{"formula": "amorphous HfO2 and amorphous SiO2 between TiN(001) electrodes with 1.7 more O per nm²", "case": "Ti atom (bonded to 1 C at 1.87 Å and 5 N at 2.11 to 2.35 Å; bonded to the added C; in the electrode's outer plane against the amorphous HfO2) at C on O's site (2.1 Å into the amorphous HfO2 from the electrode's outer plane) in a stack", "xc": "PBEsol ΔSCF on r²SCAN geometries", "remark": "atoms' shifts narrowly missed their lab check; one small model of the interface; includes a wider rearrangement of the stack", "Ti 2p BE shift vs. the same atom without the defect [eV]": -0.34, "initial-state part of the defect-induced Ti 2p BE shift (same atom, with vs. without the defect) [eV]": -0.89, "screening part of the defect-induced Ti 2p core-level shift (same atom, with vs. without the defect) [eV]": 0.55}